Simulation summary

When GaBN2 (space group P-4m2) is calculated with HSE06 (remark: doubtful: the cell and its end members may not have kept one structure), the mixing energy relative to GaN and BN in the F-43m structure is 364.1 meV/atom.